Simulation summary

Within DD-r²SCAN + one-dimensional multiphonon theory with HSE06 coupling, selenium replacing oxygen in bixbyite indium oxide in Ia-3 (total magnetization (μB): 1 for q = +1, 0 for q = 0) (remark: one charge is never the lowest (negative U); the host also self-traps holes; from an extrapolated curve; depends on where the coupling is taken; such values missed their lab check badly, and real capture can be far faster) is found to have a hole capture cross-section σ_p at 300 K via direct multiphonon emission, defect charge q = 0 before capture of 1.2e-18 cm².

Within HISS + one-dimensional multiphonon theory with HSE06 coupling, the oxygen self-interstitial in baddeleyite (zirconia) (total magnetization (μB): 1 for q = +1, 0 for q = 0) (remark: one charge is never the lowest (negative U); one vibration describes it poorly; the host also self-traps holes; such values missed their lab check badly, and real capture can be far faster) is found to have a hole capture cross-section σ_p at 300 K via direct multiphonon emission, defect charge q = 0 before capture of 3e-15 cm².

Antisite zinc on the gallium sublattice next to a gallium vacancy defect in IGZO (InGaZnO4) in P2/m (no cation disorder, net spin moment per supercell 1 μB in charge state -1 and 0 μB in charge state -2) was studied in r²SCAN + one-dimensional multiphonon theory with HSE06 coupling (remark: one charge is never the lowest (negative U); the spin is unsure; the pair isn't bound at some charges; one vibration describes it poorly; such values missed their lab check badly, and real capture can be far faster), where its electron capture cross section by direct multiphonon emission at 300 K for the defect in charge state -1 equals 1.4e-19 cm².

Within HSE06 + one-dimensional multiphonon theory, tin replacing hafnium next to tantalum replacing hafnium in monoclinic hafnium oxide in P21/c (total magnetization (μB): 1 for q = -2, 2 for q = -3) (remark: the pair isn't bound at some charges; depends on where the coupling is taken; such values missed their lab check badly, and real capture can be far faster) is found to have an electron capture cross section by direct multiphonon emission at 300 K for the defect in charge state -2 of 1.2e-21 cm², an electron capture cross section by direct multiphonon emission at 150 K for the defect in charge state -2 of 1.5e-23 cm², an electron capture cross section by direct multiphonon emission at 450 K for the defect in charge state -2 of 1.1e-20 cm², an electron trapping coefficient at 300 K via direct multiphonon emission, trap charge state -2 prior to capture of 1.1e-14 cm³/s and a thermal activation energy of σ_n near 300 K, electron capture at q = -2 of 0.15 eV.